{"compound": "Ga-Zn-O in the amorphous phase (Ga:Zn at. ratio 5:1)", "system": "Ga atom (bonded to 4 O at 1.82 to 1.88 Å) (the higher in coupling of 2 such), quenched, defect-free, sample ID 3", "method": "DFT (r2SCAN)", "remark": "such values missed their lab check; a learned potential made the glass", "quadrupole coupling C_Q of ⁷¹Ga [MHz]": 16.8, "field-gradient asymmetry η": 0.69}
{"compound": "amorphous In-Ga oxide (In:Ga = 1:5)", "system": "Ga atom (bonded to 5 O; 2.82 Å from the defect) at interstitial H (charge -1; as a hydroxyl; nearest metals Ga at 2.2 Å, In at 2.6 Å, Ga at 2.8 Å, Ga at 2.8 Å and Ga at 3.1 Å)", "method": "DFT (r2SCAN)", "remark": "such values missed their lab check; a learned potential made the glass; metals trap two of the electrons, and in HSE06 such forms are almost never as stable as charge +1; includes a lasting rearrangement of the glass", "quadrupole coupling C_Q of ⁷¹Ga [MHz]": 30.5, "field-gradient asymmetry η": 0.31}